Crystal; Symmetry; Theory; Longest distance from Cl to its first shell of neighbours [Å]
Cu2HgBrCl2I; P1, No. 1; DFT-HSE06; 2.350